Q: What does DD-RSH-CAM give for interstitial Ta in tetragonal BaTiO3 (P4mm) (remark: the perfect host is probably unstable at 0 K; this charge state isn't settled)?
A: The nearest-neighbour Ta–O distance, charge state +5 is 1.85 angstrom, the nearest-neighbour Ta–O distance, charge state +4 is 1.86 angstrom and the nearest-neighbour Ta–O distance, charge state +3 is 1.87 angstrom.

Q: What does DD-RSH-CAM give for tantalum in an interstitial position (Ta_i) in macedonite (PbTiO3) (remark: the guest may have taken a host atom's site; this charge state isn't settled)?
A: The nearest-neighbour Ta–O distance, charge state +5 is 1.81 angstrom, the nearest-neighbour Ta–O distance, charge state +4 is 1.81 angstrom, the nearest-neighbour Ta–O distance, charge state +3 is 1.81 angstrom and the nearest-neighbour Ta–O distance, charge state +2 is 1.80 angstrom.

Task: estimate the DD-RSH-CAM result for tantalum in an interstitial position (Ta_i) in ferroelectric LiNbO3 (R3c, no. 161) (remark: this charge state isn't settled).
Answer: nearest-neighbour Ta–O distance, charge state +3 1.99 angstrom and nearest-neighbour Ta–O distance, charge state +1 2.00 angstrom

Task: estimate the HSE result for tantalum in an interstitial position (Ta_i) in cassiterite (SnO2).
Answer: nearest-neighbour Ta–O distance, charge state +5 1.88 angstrom and nearest-neighbour Ta–O distance, charge state +3 1.88 angstrom

Task: estimate the DD-RSH-CAM result for a tantalum-on-indium substitution (Ta_In) in cubic In2O3 (Wyckoff position 24d, coordinated by 6 O at an average distance of 2.19 Å).
Answer: nearest-neighbour Ta–O distance, charge state +2 1.95 angstrom and displacement of Ta from the lattice site in charge state +2 0.01 angstrom

Task: estimate the r²SCAN result for tantalum in an interstitial position (Ta_i) in α-Al2O3 (R-3c, no. 167).
Answer: nearest-neighbour Ta–O distance, charge state +3 1.89 angstrom, nearest-neighbour Ta–O distance, charge state +1 2.15 angstrom, nearest-neighbour Ta–O distance, charge state 0 2.17 angstrom, nearest-neighbour Ta–O distance, charge state -2 2.17 angstrom and nearest-neighbour Ta–O distance, charge state -3 2.20 angstrom